Computed values

Q: What does r2SCAN+U give for a (121)-oriented TlCrO3 surface [Pnma]?
A: The NH3 adsorption energy at a metal or metalloid cation site is -1.50 eV.

Q: What does r2SCAN give for a (10-14)-oriented CaTi(BO3)2 surface [R-3]?
A: The NH3 adsorption energy at a metal or metalloid cation site is -1.20 eV.

Task: estimate the r2SCAN+U result for the (100) surface of Mn3Ga2O8 [C2/m].
Answer: NH3 adsorption energy at a metal or metalloid cation site -1.56 eV

Task: estimate the r2SCAN result for a (100)-oriented Ca6GeO8 surface [Fm-3m].
Answer: NH3 adsorption energy at a metal or metalloid cation site -0.61 eV

Task: estimate the r2SCAN+U result for a (011)-oriented MgGe4V2O12 surface [P1].
Answer: NH3 adsorption energy at a metal or metalloid cation site -1.06 eV

Task: estimate the r2SCAN+U with 0 eV on Cr and 0 eV on W result for a (110)-oriented trirutile Cr2WO6 surface (on: cation, u: Cr 0 W 0) (remark: with the NH3 split).
Answer: NH3 adsorption energy at a metal or metalloid cation site -2.08 eV

Task: estimate the r2SCAN+U result for a (210)-oriented BaTi4O6 surface [P4/mmm].
Answer: NH3 adsorption energy at a metal or metalloid cation site -0.85 eV

Task: estimate the r2SCAN+U with 0.5 eV on V result for a (100)-oriented AlV3O9 surface [C2/c] (on: cation, u: V 0.5).
Answer: NH3 adsorption energy at a metal or metalloid cation site -1.73 eV

Task: estimate the r2SCAN+U result for a (201)-oriented Ba3Ti4O9 surface [C2].
Answer: NH3 adsorption energy at a metal or metalloid cation site -0.83 eV

Task: estimate the r2SCAN result for the (0001) surface plane of corundum (alumina).
Answer: NH3 adsorption energy at a metal or metalloid cation site -1.65 eV

Task: estimate the r2SCAN result for a (0001)-oriented LaHfSbO6 surface [P312].
Answer: NH3 adsorption energy at a metal or metalloid cation site -1.09 eV

Task: estimate the r2SCAN result for a (111)-oriented ordered Hf0.25Zr0.75O2 surface [P1].
Answer: NH3 adsorption energy at a metal or metalloid cation site -1.26 eV

Q: What does r2SCAN give for the (201) surface of ErAlGeO5 [Pbam]?
A: The NH3 adsorption energy at a metal or metalloid cation site is -1.27 eV.

Q: What does r2SCAN give for the (100) surface of SrCa3O4 [Pm-3m]?
A: The NH3 adsorption energy at a metal or metalloid cation site is -0.55 eV.

Task: estimate the r2SCAN result for the (100) surface of rock-salt BaO [Fm-3m] (on: cation) (remark: with the NH3 split).
Answer: NH3 adsorption energy at a metal or metalloid cation site -0.66 eV

Q: What does r2SCAN+U give for the (010) surface of Gd4Mo4O11 [Pbam]?
A: The NH3 adsorption energy at a metal or metalloid cation site is -1.43 eV.